When Zr2TiNi2Pd2As4 [No. 6] is calculated with DFT-r2SCAN, the EFG Vzz (Ti) is -1.76 ×10²¹ V/m², the EFG asymmetry (Ti) is 0.59, the absolute value of the nuclear quadrupole coupling constant of titanium is 10.5 MHz and the highest-frequency Ti NQR line is 2.17 MHz.

We ran r2SCAN+rVV10 on AgScP2S6 [No. 163] and found that its EFG Vzz (P) is -0.57 ×10²¹ V/m², its EFG asymmetry (P) is 0.00, its EFG Vzz (S) is 17.2 ×10²¹ V/m², its EFG asymmetry (S) is 0.09, its absolute value of the nuclear quadrupole coupling constant of sulfur is 28.9 MHz and its highest-frequency S NQR line is 14.5 MHz.

When Cs2LiPbBr5 [No. 36] is calculated with r2SCAN+rVV10, the EFG Vzz (Li) is 0.108 ×10²¹ V/m², the EFG asymmetry (Li) is 0.41, the absolute value of the nuclear quadrupole coupling constant of lithium is 0.105 MHz, the highest-frequency Li NQR line is 0.054 MHz, the EFG Vzz (Pb) is -13.1 ×10²¹ V/m² and the EFG asymmetry (Pb) is 0.60.

When AgCu2TeSe [No. 11] is calculated with DFT-r2SCAN, the EFG Vzz (Ag) is -0.41 ×10²¹ V/m², the EFG asymmetry (Ag) is 0.01, the EFG Vzz (Te) is -7.70 ×10²¹ V/m², the EFG asymmetry (Te) is 0.17, the EFG Vzz (Se) is -14.1 ×10²¹ V/m² and the EFG asymmetry (Se) is 0.46.

We ran r2SCAN+rVV10 on RbAlThS4 [No. 11] and found that its EFG Vzz (Rb) is 2.45 ×10²¹ V/m², its EFG asymmetry (Rb) is 0.41, its absolute value of the nuclear quadrupole coupling constant of rubidium is 7.90 MHz, its highest-frequency Rb NQR line is 4.06 MHz, its EFG Vzz (Al) is -1.39 ×10²¹ V/m² and its EFG asymmetry (Al) is 0.37.

We ran DFT-r2SCAN on TbAlTeO6 [No. 149] and found that its EFG Vzz (Al) is 0.42 ×10²¹ V/m², its EFG asymmetry (Al) is 0.00, its absolute value of the nuclear quadrupole coupling constant of aluminum is 1.50 MHz, its highest-frequency Al NQR line is 0.449 MHz, its EFG Vzz (Te) is 2.36 ×10²¹ V/m² and its EFG asymmetry (Te) is 0.00.

We ran DFT-r2SCAN on CaY2PdO6 [No. 14] and found that its EFG Vzz (Y) is -10.6 ×10²¹ V/m², its EFG asymmetry (Y) is 0.76, its EFG Vzz (Ca) is -2.28 ×10²¹ V/m², its EFG asymmetry (Ca) is 0.71, its absolute value of the nuclear quadrupole coupling constant of calcium is 2.25 MHz and its highest-frequency Ca NQR line is 0.455 MHz.

We ran DFT-r2SCAN on Ba8Ni3Si43 [No. 155] and found that its EFG Vzz (Ni) is 1.19 ×10²¹ V/m², its EFG asymmetry (Ni) is 0.04, its absolute value of the nuclear quadrupole coupling constant of nickel is 4.68 MHz and its highest-frequency Ni NQR line is 2.34 MHz.